At the PBEsol level, the Al(Zn) defect (site 4 of 4) in Cd2Zn4SSe5 in Cm, No. 8 (substituted fraction x = 1/12) (remark: doubtful) shows a ΔE_sub of 0.74 eV. According to SevenNet-0 (machine-learned potential), As substituting for S (site 6 of 8) in Ta2WVS8 in P3m1 (1 in 24) (remark: doubtful: it includes the strain energy of another functional's geometry) has a ΔE_sub of 1.20 eV. According to WC, the Ru(Rh) defect in strontium indium rhodium oxide Sr3InRhO6 in R-3c, No. 167 (substituted fraction x = 1/4) (remark: doubtful: it includes the strain energy of another functional's geometry) has a ΔE_sub of 0.43 eV. At the N12 level, the Sn(Si) defect in hafnium tungsten silicide HfWSi in Pnma, No. 62 (substituted fraction x = 1/8) (remark: doubtful: it includes the strain energy of another functional's geometry) shows a ΔE_sub of 2.35 eV. According to SevenNet-0 (machine-learned potential), the Sr(Mg) defect in calcium magnesium ruthenium oxide Ca2MgRuO6 in C2/m, No. 12 (substituted fraction x = 1/4) has a ΔE_sub of 0.93 eV. According to PBEsol, the Ga(Zn) defect (3-fold site) in praseodymium zinc phosphide PrZn3P3 in P6_3/mmc, No. 194 (substituted fraction x = 1/18) (remark: doubtful) has a ΔE_sub of 0.01 eV. At the HSE06 level, the Ge(P) defect in Al2PBi in I-42d, No. 122 (substituted fraction x = 1/8) (remark: doubtful: it includes the strain energy of another functional's geometry) shows a ΔE_sub of 1.98 eV. At the r²SCAN level, As substituting for Se (next to 1 Mo and 2 Nb) in NbMo3S6Se2 in Pm (1 in 4) (remark: doubtful: it includes the strain energy of another functional's geometry) shows a ΔE_sub of 1.75 eV.